Computed values

| compound | space group | functional | formation energy [eV per atom] | observed |
|---|---|---|---|---|
| scheelite-type PbWO4 | I41/a | r2SCANh | -2.05 | formation enthalpy -268.1 kcal/mol (stolzite) |
| Li2MgHg | Fm-3m | r²SCAN | -0.27 | - |